First-principles data

With DFT (r2SCAN), we obtain for an Al dopant on a Zn site (site 1 of 3) in Au3GaLa2Zn4 in P-4m2 (1 in 16) an energy of substitution of -0.48 eV.
Calculations on Ta substituting for V in Nb6VPd in I4/mmm (1 in 4) with DFT (PBEsol) yield an energy of substitution of -0.20 eV.
Calculations on a Nb dopant on a Zr site in Ir5PZr in P4/mmm (1 in 4) with DFT (PBEsol) yield an energy of substitution of 0.25 eV.
Calculations on an In dopant on a Hg site in HgMgS4Zn2 in I-42m (1 in 4) with DFT (LDA) (remark: doubtful: it includes the strain energy of another functional's geometry) yield an energy of substitution of 0.41 eV.
Calculations on Rb substituting for Ba in BaY2O4 in Fd-3m (1 in 8) with DFT (PBEsol) yield an energy of substitution of 4.58 eV.
With MS1, we obtain for substitutional Ge in fcc Ir in Fm-3m (1 in 27) (remark: doubtful: it includes the strain energy of another functional's geometry) an energy of substitution of 0.57 eV.
With PET-OMat-S (machine-learned potential), we obtain for a vanadium dopant on a Co site (6-fold site) in Co7Ge6Hf4 in Im-3m (1 in 14) an energy of substitution of 0.39 eV.
With DFT (r2SCAN), we obtain for a Br dopant on a F site (3-fold site) in Cd2F5K in Immm (1 in 20) an energy of substitution of 2.95 eV.
Calculations on Co substituting for Ir (site 1 of 2) in Sc4Ir3Ni in I4/mmm (1 in 12) with DFT (r2SCAN) yield an energy of substitution of 1.90 eV.
Calculations on a Si dopant on a Ti site (11-fold site) in SnTi2 in P63/mmc (1 in 24) with MACE-MPA-0 (machine-learned potential) yield an energy of substitution of 1.11 eV.
With hybrid DFT (HSE06), we obtain for Fe substituting for Mn (8-fold site) in La3Mn2Sb3O14 in R-3m (1 in 4) (remark: doubtful: it includes the strain energy of another functional's geometry) an energy of substitution of 1.58 eV.
Calculations on a Br dopant on a P site in P2SbSe3Y6 in P-1 (1 in 6) with MACE-MPA-0 (machine-learned potential) yield an energy of substitution of 1.32 eV.